1. Si dangling bond (backed by two Si and one Ge) with N in place of the Si near the interface of HfO2/SiO2 on Si0.75Ge0.25(001) strained to Si, 0.5 Å into the Si₀.₇₅Ge₀.₂₅ from interface 1, its upper (001) face against SiO₂: r²SCAN (remark: one site in one model; not checked against measurements) passivation reaction energy (negative if exothermic) exchanging atoms with N2 molecules and Si (Fermi level at mid-gap of Si0.75Ge0.25) -0.19 eV
2. a Si dangling bond (backed by three C) with N in place of the Si near the interface of Al2O3 on 4H-SiC(0001), 0.9 Å into the 4H-SiC from interface 1, the Si face, (0001), of 4H-SiC against Al2O3: HSE06 (remark: one site in one model; not checked against measurements) passivation reaction energy (negative if exothermic) exchanging atoms with N2 molecules and Si (Fermi level at mid-gap of 4H-SiC) 3.06 eV
3. a Si dangling bond (backed by three Si) with N in place of the Si near the interface of HfO2 on Si(001), 0.6 Å into the Si from interface 1, the upper (001) face of Si against HfO2: HISS (remark: one site in one model; not checked against measurements) passivation reaction energy (negative if exothermic) exchanging atoms with N2 molecules and Si (Fermi level at mid-gap of Si) -0.60 eV
4. a C vacancy with N in place of Si beside it near the interface of SiO2 on the polar faces of 4H-SiC, 3.8 Å into the 4H-SiC from interface 1, the Si face, (0001), of 4H-SiC against SiO2: HISS (remark: one site in one model; the defect moves or rebonds away from this site; includes a wider rearrangement of the stack; a broken-symmetry spin state; not checked against measurements) passivation reaction energy (negative if exothermic) exchanging atoms with N2 molecules and Si (Fermi level at mid-gap of 4H-SiC) -0.24 eV